Computed values

ordered Mg0.5Zn0.5 (Pmma) | BLYP | lowest optical phonon at the zone centre (negative if imaginary): 101.0 cm⁻¹
LaOF (R-3m), on the lattice of YOF | DFT (PBEsol) | lowest optical phonon at the zone centre (negative if imaginary): 108.3 cm⁻¹ | mean electronic relative permittivity: 3.928 | long-wavelength refractive index (mean over directions): 1.982 | birefringence (extraordinary less ordinary index): -0.077